First-principles data

r²SCAN run on orthorhombic Zr2CdTl [Cmmm, no. 65] finished: shear modulus = 47 GPa, E = 121 GPa
r²SCAN run on orthorhombic W7Mo5 [Cmmm, no. 65] finished: shear modulus = 145 GPa, E = 375 GPa
r²SCAN run on calcite-type chromium borate finished: shear modulus = 125 GPa, E = 314 GPa
r²SCAN run on orthorhombic PrGa4 [Imma, no. 74] finished: shear modulus = 38 GPa, E = 97 GPa
r2SCAN+U run on monoclinic Li2Ni3SnO8 [C2/m, no. 12] finished: shear modulus = 64 GPa, E = 164 GPa
r2SCAN+rVV10 run on Cs2O2 [Immm] finished: shear modulus = 6 GPa, E = 18 GPa
r²SCAN run on trigonal SrZrTeO6 [P312, no. 149] finished: shear modulus = 44 GPa, E = 114 GPa
r²SCAN run on cubic Mn3Co20B6 [Fm-3m, no. 225] finished: shear modulus = 107 GPa, E = 272 GPa